Computed values

Within r²SCAN+rVV10, tetragonal HfRuPdGa(100) surface in #119 (10.5 Å thick film) is found to have a work function of 4.30 eV.

Within PBEsol, tetragonal NiSn$_{4}$(100) surface in #125 (6.3 Å thick film) (remark: doubtful) is found to have a work function of 4.24 eV.

Within r²SCAN+rVV10, tetragonal CaZn$_{2}$AlSi(100) surface in #119 (10.0 Å thick film) is found to have a work function of 3.86 eV.

tetragonal NiAg$_{2}$Zn$_{5}$(100) surface in #139 (8.0 Å thick film) was studied in PBEsol, where its work function equals 4.32 eV.

A (110)-oriented film of gadolinium chromate(V) (GdCrO$_{4}$) (thickness ≈ 10 Å, Se substituted for the outermost O) was studied in PBEsol, where its work function equals 5.05 eV.

Within PBEsol, tetragonal HfTiNbSn(110) surface in #99 (12.3 Å thick film) is found to have a work function of 4.47 eV.

Within r²SCAN+SOC, monoclinic IrCu(100) surface in #12 (10.7 Å thick film) is found to have a work function of 5.18 eV.

The (110) surface of Rh5InAl4 in P4/mmm (8.4 Å film) was studied in LDA, where its work function equals 4.78 eV.